| Compound | Method | Result |
|---|---|---|
| Pt/Rh(111) (ε = +0.5%, T = 250 °C, p = 10000 Pa) | RPBE | minimum exchange energy with the second layer 0.43 eV; E_act for O + H 0.84 eV; ΔE‡(OH + H) 0.23 eV |
| Os(0001) at +1% strain, 400 °C, 10000 Pa | RPBE | minimum exchange energy with the second layer 0.00 eV; E_act for O + H 1.68 eV; ΔE‡(OH + H) 0.83 eV |
| Ir3Pd/Ir(111) under +1% strain at 75 °C and 10000 Pa | Our DFT code (PBE) | minimum exchange energy with the second layer 0.30 eV; E_act for O + H 1.11 eV; ΔE‡(OH + H) 0.63 eV; log10 of the cleaning time in s 2.90 |
| Pt/Ru(0001) (ε = −1.5%, T = 400 °C, p = 1000 Pa) | RPBE | minimum exchange energy with the second layer 0.99 eV; E_act for O + H 0.71 eV; ΔE‡(OH + H) 0.29 eV |
| Pd3In overlayer on Rh(111) (+1.5% strain, 170 °C) | RPBE | minimum exchange energy with the second layer 0.62 eV |
| Pt overlayer on Co/Ru(0001) held at 150 °C | Our DFT code (PBE) | minimum exchange energy with the second layer 0.48 eV; adsorbate–substrate stretch frequency of on-top CO 443 1/cm; desorption temperature (T_d) 260 K; CO surface coverage 0.034 ML |
| Os/Ru/Rh(111), 190 °C, 10000 Pa | Our DFT code (PBE) | minimum exchange energy with the second layer -0.11 eV; E_act for O + H 1.75 eV; ΔE‡(OH + H) 0.76 eV; log10 of the cleaning time in s 5.37 |
| Rh(111) at −1% strain, 60 °C, 100 Pa | Our DFT code (PBE) | minimum exchange energy with the second layer 0.00 eV; E_act for O + H 1.08 eV; log10 of the cleaning time in s 2.41 |
| Ag3Pd overlayer on the Ag(111) substrate at 50 °C | VASP (RPBE) | minimum exchange energy with the second layer -0.25 eV; adsorbate–substrate stretch frequency of on-top CO 422 1/cm; desorption temperature (T_d) 273 K; CO surface coverage 0.25 ML |
| Pt3Ge/Re/Ru(0001) system at a strain of −1.5% and a temperature of 250 °C | VASP (RPBE) | minimum exchange energy with the second layer 1.45 eV; ΔE_ads(CO) -0.700 eV; adsorbate–substrate stretch frequency of on-top CO 456 1/cm; C–O stretching frequency of atop CO 2072 1/cm |
| Pd/Pt(111) (ε = +1.5%, T = 140 °C, p = 100 Pa) | VASP (RPBE) | minimum exchange energy with the second layer -0.04 eV; E_act for O + H 1.19 eV; log10 of the cleaning time in s 0.82 |
| (111) surface of palladium at 50 °C | RPBE | minimum exchange energy with the second layer 0.00 eV; ΔE_ads(CO) -1.64 eV |
| Rh/Ru(0001) (ε = +2%, T = 135 °C, p = 10 Pa) | Our DFT code (PBE) | minimum exchange energy with the second layer 0.42 eV; E_act for O + H 1.27 eV; ΔE‡(OH + H) 0.84 eV; log10 of the cleaning time in s 1.89 |
| Rh3Au/Re/Ir(111) at −1.5% strain, 110 °C | VASP (RPBE) | minimum exchange energy with the second layer 0.76 eV; adsorbate–substrate stretch frequency of on-top CO 431 1/cm; C–O stretching frequency of atop CO 2027 1/cm |
| Ni3Zn/Cu/Ni(111) system at a strain of +2% and a temperature of 150 °C | Our DFT code (PBE) | minimum exchange energy with the second layer -0.28 eV; ΔE_ads(CO) -2.31 eV; C–O stretching frequency of atop CO 2033 1/cm; CO surface coverage 0.50 ML |